Computed values

crystal, symmetry, method, remark, result
YSc2AuC, P4/mmm, r2SCAN, -, mean interband ε2 from 800 to 2500 nm 17
MgC20N2F28, #2, r2SCAN+rVV10 shifted to the HSE06 gap, -, refractive index at long wavelengths 1.57; electronic permittivity 2.47; refractive index at 589 nm 1.59; birefringence at long wavelengths 0.218; birefringence at 589 nm 0.242; Abbe number 36
Nd2TiO5, Pnma, HSE06, 4f levels left out, calculated band gap 5.2 eV
Er2TeSe2, #71, HSE06, 4f levels left out, calculated least direct gap 2.58 eV; calculated band gap with spin-orbit coupling 1.84 eV; calculated least direct gap with spin-orbit coupling 2.50 eV
AlRhFeZr, #216, r2SCAN, -, mean Bader charge (Zr) 1.55 e; mean Bader charge (Fe) -0.85 e; mean Bader charge (Rh) -2.10 e; mean Bader charge (Al) 1.40 e
YScPt2Sb2, Pm, r2SCAN shifted to the HSE06 gap, -, calculated onset above band gap 0.11 eV; onset of direct absorption at 10 per μm 1.51 eV; direct absorption at 589 nm 31 per μm; efficiency of an ideal solar cell 0.5 μm thick by direct absorption 26.2 %
olivine InLiGeO4, -, r2SCAN, -, mean electron mass 0.35 m_e
VGaI4, #10, r2SCAN, -, mean spins with what they induce (V) 2.14 μB